Calculated properties

1. perovskite PbTiO3 with 2 Zr for Ti in 8 formula units, one quasi-random cell, stress-free, space group P4mm, pseudocubic axes a ≤ b ≤ c: PBEsol on r2SCAN+rVV10 geometries (remark: not checked against measurements; functionals give different forms of the perovskite cell) average lead Born charge along a 3.75 e, average Born dynamical charge of Pb along b 3.75 e, avg. Pb Born effective charge (BEC, cc component) 3.25 e, average zirconium Born charge along a 6.08 e, average Born dynamical charge of Zr along b 6.08 e, avg. Zr Born effective charge (BEC, cc component) 5.89 e